First-principles data

When As_Si in 8H-silicon carbide (site 2b at 1/3 2/3 0.38) is calculated with HSE06 (remark: further charges may be stable), the (+/0) defect level above the top of the valence band is 2.60 eV and the (+/0) defect level below the bottom of the conduction band is 0.05 eV. As measured, SiC (4H, P63mc) has a defect level below the conduction band of 127 meV (for As, donor, cubic site) and a defect level below the conduction band of 66.8 meV (for As, donor, hexagonal site).